DFT results

At the r2SCAN+rVV10 level, the reaction MoCl5 → MoCl4* + Cl* at a full inhibitor layer of acetylacetone (enol) (bound by Hacac + OH* → C5H7O2* + H2O; 3.3 per nm²), less one molecule per cell, on amorphous HfO2 film surface with an areal OH density of 6.7/nm² (1.19 nm² periodic slab model) (remark: not checked against measurements; one patch of a glass that a learned potential made; the inhibitors move aside, over an unknown barrier; the top may be a constrained point on the way into the layer) shows a transition-state energy (relative to the separated reactants) of -0.47 eV and a shift of the transition-state energy by the inhibitor (inhibited less uninhibited surface, each at its best site) of 2.11 eV.

According to optB88-vdW//r2SCAN+rVV10, the reaction O-H* + Mo(C6H6)2 → O-Mo(C6H6)(C6H6·H)* on TiN(111), with a full layer of O in the places of the next N, and H on one O in three (0.93 nm² cell) (remark: r2SCAN+rVV10 missed its lab check on barriers; a lower path may exist; a structure isn't fully relaxed; the path was followed in a higher electronic state) has a transition-state energy (relative to the separated reactants) of 0.71 eV.